{"compound": "CaSrSb", "space_group": "I4/mmm", "method": "PET-OMAD-S (machine-learned potential)", "bulk modulus B0 [GPa]": 30}
{"compound": "IrBaGe", "space_group": "P4/nmm", "method": "PBEsol", "bulk modulus B0 [GPa]": 26}
{"compound": "Al3ZnY4", "space_group": "P4/mmm", "method": "PBEsol", "bulk modulus B0 [GPa]": 68}
{"compound": "Ga3CuP2Te2", "space_group": "P-4m2", "method": "PET-MAD-S 1.6 (machine-learned potential)", "bulk modulus B0 [GPa]": 63}
{"compound": "Li3CoNi5Ge3", "space_group": "Imm2", "method": "PET-OMat-S (machine-learned potential)", "bulk modulus B0 [GPa]": 134}
{"compound": "Ta3W5", "space_group": "Im-3m", "method": "PET-OMat-S (machine-learned potential)", "bulk modulus B0 [GPa]": 253}
{"compound": "SnNi2Ta", "space_group": "Fm-3m", "method": "PBEsol", "bulk modulus B0 [GPa]": 201}
{"compound": "Pt2Ir", "space_group": "P-3m1", "method": "PBEsol", "bulk modulus B0 [GPa]": 320}